{"compound": "Ga₅Rh₆Si", "space_group": "Immm, #71", "method": "DFT (r2SCAN)", "density of states at the Fermi level [per eV per atom]": 0.32}
{"compound": "ZnAuNiNb", "space_group": "P4mm, #99", "method": "DFT (r2SCAN)", "density of states at the Fermi level [per eV per atom]": 0.68}
{"compound": "SrSc2Pt9", "space_group": "R-3m", "method": "DFT (r2SCAN)", "ε_1 at 633 nm": -11, "Im(ε) at 633 nm": 27}
{"compound": "Mo₃NaSe₃", "space_group": "P6₃/m, #176", "method": "DFT (r2SCAN)", "shear elastic modulus [GPa]": 20.2, "Young's modulus [GPa]": 52.0, "negative ratio of transverse to axial strain": 0.29, "ρ [g/cc]": 6.08, "bulk modulus under hydrostatic loading [GPa]": 30.4, "elastic anisotropy (universal index)": 5.8}
{"compound": "Cr₅MoV₆", "space_group": "Cmmm, #65", "method": "DFT (r2SCAN)", "orbital-resolved DOS at E_F for V 3d (eV⁻¹ per V atom)": 0.95, "orbital-resolved DOS at E_F for Mo 4d (eV⁻¹ per Mo atom)": 0.65, "orbital-resolved DOS at E_F for Cr 3d (eV⁻¹ per Cr atom)": 0.87}
{"compound": "MgRu2Zn", "space_group": "P4mm", "method": "DFT (r2SCAN)", "orbital-resolved DOS at E_F for Ru 4d (eV⁻¹ per Ru atom)": 0.54, "orbital-resolved DOS at E_F for Zn 3d (eV⁻¹ per Zn atom)": 0.003}
{"compound": "LuHO", "space_group": "F-43m", "method": "DFT (r2SCAN)", "calculated energy gap [eV]": 4.08}
{"compound": "Cu₂AgPS₄", "space_group": "I4̄2m, #121", "method": "hybrid DFT (HSE06)", "calculated smallest direct band-gap energy E_g,dir [eV]": 2.54, "calculated band gap including spin-orbit coupling [eV]": 2.53}
{"compound": "Ga₃Pd₄Ba₂Si", "space_group": "P4̄m2, #115", "method": "DFT (r2SCAN)", "4p-projected electron count per Ga site in the occupied bands": 2.2, "DOS-weighted average of E − E_F over occupied Ga 4p states [eV]": -2.58, "3p-projected electron count per Si site in the occupied bands": 2.9, "DOS-weighted average of E − E_F over occupied Si 3p states [eV]": -2.71}
{"compound": "RbRuCl6", "space_group": "R-3m", "method": "r2SCAN+rVV10", "mean Bader effective charge Q_B of Rb [e]": 0.89, "mean Bader effective charge Q_B of Ru [e]": 1.58, "mean Bader effective charge Q_B of Cl [e]": -0.41}
{"compound": "Sn₂MgSrLi", "space_group": "I4̄m2, #119", "method": "DFT (r2SCAN)", "main component V_zz of the EFG tensor at Sn [×10²¹ V/m²]": 9.16, "Sn-site field-gradient asymmetry parameter": 0.16}
{"compound": "Al₄Ga₇Zn", "space_group": "P1̄, #2", "method": "DFT (r2SCAN)", "color coordinate L*": 97, "CIE a*": 0.00, "colour coordinate b*": 0.00, "C*": 0.00}